| Crystal | Symmetry | System | Method | Remark | Result |
|---|---|---|---|---|---|
| Zr2Y2N3 | C2/m | (001) face, 16.6 Å film | r2SCAN+D3(BJ)-ATM+SOC | - | density of states N(E) averaged over approximately EF ± 0.2 eV 0.509 states/eV per atom |
| Nb3CN2 | Immm | (001) face, 4.7 Å film | DFT (PBEsol) | - | density of states N(E) averaged over approximately EF ± 0.2 eV 0.486 states/eV per atom |
| In4SbSe3 | I4/mmm | - | DFT (PBEsol) | - | density of states N(E) averaged over approximately EF ± 0.2 eV 0.351 states/eV per atom; GH 26.34 GPa; VRH-averaged elastic modulus E 68.85 GPa; stiffness matrix element C11 106.7 GPa; stiffness matrix element C12 34.93 GPa; stiffness matrix element C13 31.47 GPa |
| Ag4Sn | I4/m | - | rev-vdW-DF2 | - | density of states N(E) averaged over approximately EF ± 0.2 eV 0.274 states/eV per atom |
| Cu2ScY | P4/mmm | (110) face, 9.4 Å film | r2SCAN+SOC | doubtful | density of states N(E) averaged over approximately EF ± 0.2 eV 0.948 states/eV per atom |
| Y2PtAg | P4/mmm | - | SCAN+rVV10 | doubtful | density of states N(E) averaged over approximately EF ± 0.2 eV 0.591 states/eV per atom |
| CoZrScSi2 | C2/m | (001) face, 8.2 Å film | DFT (PBEsol) | - | density of states N(E) averaged over approximately EF ± 0.2 eV 1.002 states/eV per atom |
| Ga4Ir2Sc3 | - | (001) slab, about 14 Å thick (on the ordered crystal's own axes), with Pb for the outermost Ga | DFT (PBEsol) | - | density of states N(E) averaged over approximately EF ± 0.2 eV 0.416 states/eV per atom |
| Al2YbSi2 | P-3m1 | (11-20) face, 8.3 Å film | DFT (PBEsol) | doubtful | density of states N(E) averaged over approximately EF ± 0.2 eV 0.670 states/eV per atom |
| GaNi4Pt4 | - | (100) slab, about 8 Å thick (on the ordered crystal's own axes) | hybrid DFT (HSE06) | - | density of states N(E) averaged over approximately EF ± 0.2 eV 0.310 states/eV per atom; spin polarisation near the Fermi level -3.97 %; maximum spin magnetic moment on a single atom 1.240 Bohr magnetons |
| InLa2 | Pnma | (010) face, 8.3 Å film | DFT (PBEsol) | - | density of states N(E) averaged over approximately EF ± 0.2 eV 1.443 states/eV per atom |
| ZnCo3 | P4/mmm | (110) face, 3.6 Å film | DFT (r2SCAN) | - | density of states N(E) averaged over approximately EF ± 0.2 eV 0.789 states/eV per atom; maximum spin magnetic moment on a single atom 2.009 Bohr magnetons |
| Cu7Zn2 | P-62m | (10-10) surface, 6.0 Å film | GAM | - | density of states N(E) averaged over approximately EF ± 0.2 eV 0.333 states/eV per atom |
| GaRuCrV | F-43m | - | PBEsol+SOC | doubtful | density of states N(E) averaged over approximately EF ± 0.2 eV 0.745 states/eV per atom; maximum spin magnetic moment on a single atom 2.074 Bohr magnetons; magnitude of the largest atomic orbital magnetic moment 0.022 Bohr magnetons |
| ZrNb2Te6 | C2/m | - | r2SCAN+D3(BJ) | - | density of states N(E) averaged over approximately EF ± 0.2 eV 0.507 states/eV per atom |
| InRuZr | Cmcm | - | r2SCAN+SOC | - | density of states N(E) averaged over approximately EF ± 0.2 eV 0.648 states/eV per atom |